- C8H17N3O4 [P21]: r²SCAN+rVV10 C 2p electron count per atom (filled states) 2.6, normalized first moment of the occupied C 2p projected density of states about the VBM -4.95 eV, H 1s electron count per atom (filled states) 0.6, normalized first moment of the occupied H 1s projected density of states about the VBM -5.20 eV, O 2p electron count per atom (filled states) 4.7, normalized first moment of the occupied O 2p projected density of states about the VBM -3.41 eV
- F₂O₄V₃ [C2/m]: r²SCAN+U V 3d electron count per atom (filled states) 3.0, normalized first moment of the occupied V 3d projected density of states about the VBM -2.96 eV, O 2p electron count per atom (filled states) 4.9, normalized first moment of the occupied O 2p projected density of states about the VBM -4.26 eV, F 2p electron count per atom (filled states) 5.6, normalized first moment of the occupied F 2p projected density of states about the VBM -6.42 eV
- As₃FO₁₂Sr₅ apatite: r²SCAN As 4s electron count per atom (filled states) 0.5, normalized first moment of the occupied As 4s projected density of states about the VBM -7.33 eV, As 4p electron count per atom (filled states) 1.2, normalized first moment of the occupied As 4p projected density of states about the VBM -3.91 eV, O 2p electron count per atom (filled states) 5.1, normalized first moment of the occupied O 2p projected density of states about the VBM -1.61 eV
- Ti3O5 [P1]: r²SCAN+U Ti 3d electron count per atom (filled states) 2.0, normalized first moment of the occupied Ti 3d projected density of states about the VBM -4.51 eV, O 2p electron count per atom (filled states) 5.0, normalized first moment of the occupied O 2p projected density of states about the VBM -5.41 eV